{"formula": "HfO2/SiO2/Si(001)", "case": "Hf atom (bonded to 5 O at 1.98 to 2.25 Å; 2.0 Å from the defect's centre; 2.7 Å into the amorphous HfO2 from the SiO2/HfO2 interface nearest the channel's upper face) at an O vacancy (charge 0; 3.5 Å into the amorphous HfO2 from the SiO2/HfO2 interface nearest the channel's upper face) in a stack", "xc": "r²SCAN ΔSCF on HSE06 geometries", "remark": "atoms' shifts narrowly missed their lab check; one small model of the interface; without the defect, a final state kept from drawing electrons into an empty level; a final state kept from drawing electrons into an empty level; the frozen core made Hf's shifts 21% too large in test molecules", "Hf 4f core-level shift relative to the same atom in the defect-free structure [eV]": -0.71}